Simulation summary

Formula, Case, Theory, Remark, Energy relative to the wurtzite phase [meV per formula unit]
"zb-GaN:Ca,Si with Ca on 16.7% and Si on 16.7% of cation sites", "relaxed lattice parameters and positions (zero stress), one Ga32Ca8Si8N48 SQS, no configurational averaging", HSE06 on r2SCAN+rVV10 geometries, not checked against measurements, 37.0